Computed values

| Compound | System | Functional | Remark | Monolayer thickness (from the uncoated surface's top atom to the molecules', not counting H) [Å] |
|---|---|---|---|---|
| bare Rh(111) | ordered monolayer of the sulfonic acid C4H10O3S (R-SO3H → RSO3* + ½ H2, R = butyl), 4.6 molecules per nm², 2 per cell | rev-vdW-DF2 | this kind of calculation missed its lab check | 7.1 |